Simulation summary

SCAN+rVV10 run on (001) tetragonal WCr2 surface in I4/mmm, no. 139, film thickness 4.4 Å finished: magnetic moment = 2.01 Bohr magnetons per atom